{"formula": "Si", "sg": "Fd-3m, no. 227", "case": "Ge dopant at an Si lattice site, 1/2⟨110⟩{001} Lomer edge dislocation,, Burgers vector 1/2⟨110⟩, line along ⟨110⟩, glide plane (001), core structure: 5/7 ring, one defect per 15.4 Å of line", "xc": "HSE06 on r2SCAN geometries", "remark": "not checked against measurements; the crystal between the cell's cores is strongly sheared", "most stable charge state at the dislocation core with the Fermi level at mid-gap [e]": 0.00, "lowest-formation-energy charge state in the bulk crystal, EF at midgap [e]": 0.00}
{"formula": "SiC", "sg": "P63mc, no. 186", "case": "Cu_Si at the C-core 90° Shockley partial in the basal plane, 4H polytype, Burgers vector 1/3⟨1-100⟩, line along ⟨11-20⟩, glide plane (0001), core structure: glide set, with the double-period reconstruction, one defect per 12.3 Å of line", "xc": "HSE06 on r2SCAN geometries", "remark": "not checked against measurements", "most stable charge state at the dislocation core with the Fermi level at mid-gap [e]": -1, "lowest-formation-energy charge state in the bulk crystal, EF at midgap [e]": -1, "charge transition level ε(0/-1) at the dislocation core, relative to the bulk VBM [eV]": 1.28, "charge transition level ε(-1/-2) at the dislocation core, relative to the bulk VBM [eV]": 2.31, "ε(+1/0) − E_VBM in the bulk [eV]": 0.05, "ε(0/-1) − E_VBM in the bulk [eV]": 1.23}
{"formula": "an extra K atom in amorphous TiO2", "case": "Fermi level at mid-gap", "xc": "PBEsol on r2SCAN geometries", "remark": "not checked against measurements; a learned potential made the glass", "ground-state charge state [e]": 1}
{"formula": "Zn interstitial in hydrogenated amorphous silicon nitride (a-SiN:H, 20 at.% H)", "case": "Fermi level at mid-gap", "xc": "DD-PBE0 on r2SCAN geometries", "remark": "not checked against measurements; the glass is a bond-switching model; no lower charge was tried; the guest binds to a flaw of the glass in some cells", "ground-state charge state [e]": 0.00}
{"formula": "Ni_i in amorphous Al2O3", "case": "Fermi level at mid-gap", "xc": "DD-PBE0 on r2SCAN geometries", "remark": "not checked against measurements; a learned potential made the glass; this method may prefer other sites", "ground-state charge state [e]": 2}
{"formula": "extra La atom in PSG with P:Si = 1:8", "case": "Fermi level at mid-gap", "xc": "DD-PBE0 on r2SCAN geometries", "remark": "not checked against measurements; the glass is a bond-switching model", "ground-state charge state [e]": 1}